zinc-blende ZnS [F-43m], C on Zn's site
functional: DFT-r2SCAN
distance between C and its nearest neighbor S in the 0 charge state: 1.69 angstrom
Δr(C) from the lattice site, q = 0: 1.74 angstrom
distance between C and its nearest neighbor S in the -1 charge state: 1.73 angstrom
Δr(C) from the lattice site, q = -1: 1.68 angstrom
distance between C and its nearest neighbor S in the -2 charge state: 1.79 angstrom
Δr(C) from the lattice site, q = -2: 1.70 angstrom